First-principles data

formula	space group	case	theory	result
monoclinic Pt₅B₂	C2/c	(110) facet, 9.0 Å slab	HSE	work function Φ 5.13 eV
D019 InNi₃	-	Sb_In defect, site fraction 1/6	OFR2	electronic density of states near the Fermi level (within about 0.4 eV) 1.099 states/eV per atom; degree of spin polarisation around EF -11.34 %; largest atomic spin magnetic moment 0.129 μB
trigonal Au₆GeBi₂	P3̄m1	(0001) facet, 11.6 Å slab	HSE03	theoretical band gap 0.00 eV
rhombohedral Rh₄VMg₃	R3̄m	-	r²SCAN	ΔHf -0.54 eV atom⁻¹